Simulation summary

At the LDA level, GaAlN2 (space group P3m1, trigonal) shows an energy relative to the Pmn21 structure of 4.11 meV/atom.